compound & case & theory & remark & change in transition-state energy from the clean surface, with both energies relative to the gas [eV] \\
\hline
the reaction CO2* → CO* + O* on Rh(211) precovered with 9.4 CO per nm² & 1.07 nm² cell & rev-vdW-DF2 & this method missed its lab check on clean surfaces' barriers; it binds differently on the clean surface & 1.21 \\